Calculated properties

* exit-channel complex of the gas-phase CuCl + SiH2I2 → CuI + SiH2ClI ligand exchange, multiplicity = 1: r2SCAN-D4//ωB97X-D3(BJ) (remark: not checked against measurements) enthalpy change from the free reactants at 298 K -161.6 kJ/mol
* pre-reaction complex of the gas-phase ligand exchange Ga(CH3)3 + AlI3 → Ga(CH3)2I + Al(CH3)I2, multiplicity = 1: ωB97M-V//ωB97X-D3(BJ) (remark: not checked against measurements) enthalpy change from the free reactants at 298 K -40.9 kJ/mol
* product complex of the gas-phase reaction Hf(CH3O)3Cp + HOSiH2OSiH2OH → Hf(OSiH2OSiH2OH)(CH3O)2Cp + CH3OH, singlet; second reactant: a molecular model of a pair of neighbouring silanols; surface modeled: silica: PBE0-D3(BJ)//ωB97X-D3(BJ) (remark: not checked against measurements) enthalpy change from the free reactants at 298 K -88.3 kJ/mol
* pre-reaction complex of the gas-phase ligand exchange RuF5 + Si2H6 → RuHF4 + SiH3SiH2F, on the quartet potential energy surface: PBE0-D3(BJ)//ωB97X-D3(BJ) (remark: not checked against measurements) enthalpy change from the free reactants at 298 K -80.6 kJ/mol
* ligand-exchange intermediate for AlF3(g) + BH3(g) → AlHF2(g) + BH2F(g), spin singlet, original and newly formed bonds coexisting: PW6B95-D3(BJ)//ωB97X-D3(BJ) (remark: not checked against measurements) enthalpy change from the free reactants at 298 K -93.7 kJ/mol
* exit-channel complex of the gas-phase IrF6 + AlH3 → IrHF5 + AlH2F ligand exchange, on the quartet potential energy surface: PBE0-D3(BJ)//ωB97X-D3(BJ) (remark: not checked against measurements; a structure keeps a stray imaginary mode; strong spin-orbit coupling is left out) enthalpy change from the free reactants at 298 K -469.9 kJ/mol
* ligand-exchange intermediate for CuI(g) + AlH3(g) → CuH(g) + AlH2I(g), spin singlet, original and newly formed bonds coexisting: PBE0-D3(BJ)//ωB97X-D3(BJ) (remark: not checked against measurements) enthalpy change from the free reactants at 298 K -166.2 kJ/mol
* pre-reaction complex of the gas-phase ligand exchange MoO2Cl2 + AlI3 → MoO2ClI + AlClI2, multiplicity = 1: r2SCAN-D4//ωB97X-D3(BJ) (remark: not checked against measurements) enthalpy change from the free reactants at 298 K -75.2 kJ/mol
* ligand-exchange intermediate for RhCl(CO)2(g) + SiH(CH3)3(g) → RhH(CO)2(g) + SiCl(CH3)3(g), singlet, containing the reactant's Rh–Cl bond and the product's Rh–H bond but no other reacting bond: r2SCAN-D4//ωB97X-D3(BJ) (remark: not checked against measurements) enthalpy change from the free reactants at 298 K -94.4 kJ/mol
* product complex of the gas-phase reaction HfCpCl3 + SiH(OSiH3)3 → HfHCpCl2 + SiCl(OSiH3)3, singlet; second reactant: a molecular model of a hydride; surface modeled: silica: r2SCAN-D4//ωB97X-D3(BJ) (remark: not checked against measurements) enthalpy change from the free reactants at 298 K 52.5 kJ/mol
* precursor complex for gas-phase conversion of CH3CH2OH and Si(OCH3)(OSiH3)3 into Si(OH)(OSiH3)3 and CH3CH2OCH3, singlet; second reactant: a molecular model of a methoxy group; surface modeled: silica: PBE0-D3(BJ)//ωB97X-D3(BJ) (remark: not checked against measurements) enthalpy change from the free reactants at 298 K -28.3 kJ/mol
* reactant-complex minimum on the gas-phase potential energy surface for the oxidative addition Ru(CO)3 + SiH2Cl2 → Ru(SiH2Cl)Cl(CO)3, multiplicity = 1: r2SCAN-D4//ωB97X-D3(BJ) (remark: not checked against measurements) enthalpy change from the free reactants at 298 K -72.8 kJ/mol